crystal; space group; system; theory; remark; result
IrMn2Pd; #12; biaxial ε∥ = +1%, (001) plane; GGA-PBE; -; net magnetic moment 0.00 μB/atom
HfMoN3Nb; #44; under 16 GPa; GGA-PBEsol; -; density of states within about 0.2 eV of the Fermi level 0.385 states/eV per atom
CHf2N3Nb2; #6; +1.5% biaxial strain in (001), no Poisson relaxation; GGA-PBEsol; -; "density of states within about 0.2 eV of the Fermi level 0.318 states/eV per atom; energy relative to the unstrained cell 10.09 meV/atom; mean in-plane stress, positive in tension 9.636 GPa"
Mn2ZrGeO6; R3; -; MACE-MPA-0 (machine-learned potential); -; bulk modulus 168 GPa
AuFeO8V2; #11; -; PBE+U; -; "lattice constant a 6.546 Å; lattice constant b 3.794 Å; lattice constant c 12.25 Å; β of the conventional cell 105.5 °"
BeCd2MgS4; #156; -; GGA-PBEsol; -; mean electron effective mass 0.21 m_e
CMo2NTi4; #164; -; PET-MAD-S 1.6 (machine-learned potential); without LO-TO splitting; highest zone-center phonon frequency 626 cm-1
Lu4ScGaAl2O12; R3; +2.4% uniaxial strain along [1-100]; PBE0; -; calculated band gap 6.25 eV